Simulation summary

According to DFT-PBEsol, K2NaI3 [Immm] has a bulk modulus of 13 GPa.